Compound & Space group & Method & Smallest direct quasiparticle gap from G0W0 on top of r2SCAN [eV] & Direct QP gap minus fundamental QP gap (G_0W_0 from r2SCAN) [eV] \\
\hline
RaAcGaO₄ & I4mm, #107 & G₀W₀@r2SCAN & 4.96 & 0.14 \\
BaBeSiO₄ & P6₃, #173 & G₀W₀@r2SCAN & 7.69 & 0.13 \\